Computed values

| Crystal | Case | Method | Remark | Result |
|---|---|---|---|---|
| polar Pca2₁ phase of HfO<sub>2</sub> with 6.25 cat.% Al and H on 3.12% of anion sites | zero stress, single Hf<sub>30</sub>Al<sub>2</sub>O<sub>62</sub>H<sub>2</sub> SQS, single domain, axis 1 ∥ long axis, axis 3 ∥ P (fluorite reference) | hybrid DFT (HSE06) | not checked against measurements | C<sub>11</sub> 344 GPa; C<sub>22</sub> 401 GPa; C<sub>33</sub> 390 GPa; C<sub>23</sub> 129 GPa; C<sub>13</sub> 97 GPa; C<sub>12</sub> 132 GPa |
| w-ZnO with 2.08% Zr and 2.08% compensating vacancies on the cation sublattice | 0 GPa, Zn<sub>46</sub>ZrO<sub>48</sub> quasirandom supercell, single configuration, one polar domain | hybrid DFT (HSE06) | not checked against measurements | C<sub>11</sub> 201 GPa; C<sub>12</sub> 115 GPa; C<sub>13</sub> 96 GPa; C<sub>33</sub> 193 GPa; C<sub>44</sub> 43 GPa |
| europium-doped HfO<sub>2</sub> in the polar Pca2_1 phase, Eu on 18.8% of cation sites with compensating V_O on 4.69% of O sites | zero stress, single Hf<sub>26</sub>Eu<sub>6</sub>O<sub>61</sub> SQS, single domain, axis 1 ∥ long axis, axis 3 ∥ P (fluorite reference) | r²SCAN+rVV10 | not checked against measurements; the polar phase is strongly distorted; a more distorted form of the stress-free polar phase is lower | C<sub>11</sub> 327 GPa; C<sub>22</sub> 369 GPa; C<sub>33</sub> 360 GPa; C<sub>23</sub> 126 GPa; C<sub>13</sub> 113 GPa; C<sub>12</sub> 132 GPa |
| polar Pca2₁ phase of Hf<sub>0.5</sub>Zr<sub>0.5</sub>O<sub>2</sub> with 3.12 cat.% Sc and H on 1.56% of anion sites | zero stress, single Zr<sub>16</sub>Hf<sub>15</sub>ScO<sub>63</sub>H SQS, single domain, axis 1 ∥ long axis, axis 3 ∥ P (fluorite reference) | r²SCAN+rVV10 | not checked against measurements | C<sub>11</sub> 390 GPa; C<sub>22</sub> 398 GPa; C<sub>33</sub> 389 GPa; C<sub>23</sub> 130 GPa; C<sub>13</sub> 115 GPa; C<sub>12</sub> 151 GPa |
| polar Pca2₁ phase of HfO<sub>2</sub> with 3.12 cat.% Sr and 3.12 cat.% Mo | zero stress, single Hf<sub>30</sub>SrMoO<sub>64</sub> SQS, single domain, axis 1 ∥ long axis, axis 3 ∥ P (fluorite reference) | DFT-PBEsol | not checked against measurements | C<sub>11</sub> 341 GPa; C<sub>22</sub> 376 GPa; C<sub>33</sub> 363 GPa; C<sub>23</sub> 126 GPa; C<sub>13</sub> 104 GPa; C<sub>12</sub> 134 GPa |
| polar orthorhombic (Pca21) HfO2 with Ba on 6.25% of the cation sites and Ta on 12.5% of the cation sites | stress-free, one quasi-random Hf26Ta4Ba2O64 cell, single domain, axis 1 the long one and 3 along the polarization as counted from fluorite | DFT (r2SCAN) | not checked against measurements | C<sub>11</sub> 287 GPa; C<sub>22</sub> 349 GPa; C<sub>33</sub> 338 GPa; C<sub>23</sub> 112 GPa; C<sub>13</sub> 80 GPa; C<sub>12</sub> 109 GPa |